Formula, Case, Functional, Remark, Result
"clean (010) face of orthorhombic NiSi (Pnma, shortest axis b)", "I atom (bonded to Si) of intact adsorbed SiI4, coverage = 0.89/nm2", PBEsol ΔSCF on r2SCAN+rVV10 geometries, "its lab check passed, but had no case like this; the thin slab distorts; the surface is metastable, as it has a lower form; partly dissociated, with a bond stretched by over 18%; at best metastable, as a reacted form is lower; a charge-transfer final state, so the main line may lie higher", "I 3d5/2 BE (vs. E_F, one-point calibration to experiment) 619.70 eV"
Cl-terminated Si(100)-(2×1) (one Cl per dimer atom), "I atom (bonded to Si of the surface) of reacted TiI4 (split into ClI3Ti (with Cl from the slab, with no bond to the surface) and I (on Si)), coverage = 0.85/nm2", HSE06 ΔSCF on r2SCAN+rVV10 geometries, "its lab check passed, but had no case like this; other products may be lower", "I 3d5/2 binding energy (referenced to the vacuum level of the adsorbate-free surface, calibrated to one measured line) 625.03 eV"
"Ru(0001)-p(2×2)-O (θ = 1/4, hcp sites)", "I atom (bonded to H, and to Ru of the surface) of intact adsorbed HI, coverage = 0.99/nm2", RPBE ΔSCF on r2SCAN+rVV10 geometries, "its lab check passed, but had no case like this; at best metastable, as a reacted form is lower", "I 3d5/2 BE (vs. E_F, one-point calibration to experiment) 620.74 eV"
a-HfO2 functionalized with OH at 6.7 groups/nm², "I atom (bonded to Hf of the surface; accepting an H bond from O) of reacted SiI4 (split into I3Si (on O) and I (on Hf)), coverage = 0.84/nm2", HSE06 ΔSCF on r2SCAN+rVV10 geometries, "its lab check passed, but had no case like this; one small patch, and a learned potential made the glass; other products may be lower", "I 3d5/2 binding energy (referenced to the vacuum level of the adsorbate-free surface, calibrated to one measured line) 622.88 eV"
Ge(100)-(2×1) with one OH and one H coadsorbed on each dimer in a non-alternating arrangement along the row, "I atom (bonded to Ge of the surface) of reacted SiH2I2 (split into H3IO2Si (with H2O2 from the slab, with no bond to the surface), H (on Ge) and I (on Ge)), coverage = 0.78/nm2", r2SCAN ΔSCF on r2SCAN+rVV10 geometries, "its lab check passed, but had no case like this; other products may be lower", "I 3d5/2 binding energy (referenced to the vacuum level of the adsorbate-free surface, calibrated to one measured line) 624.37 eV"